DFT results

Ra2PO2N2H (space group P212121); r²SCAN+D4; shear modulus 38 GPa; Young's modulus 97 GPa
orthorhombic Y₂PtSn₆ (space group Cmmm); DFT-r2SCAN; shear modulus 40 GPa; Young's modulus 101 GPa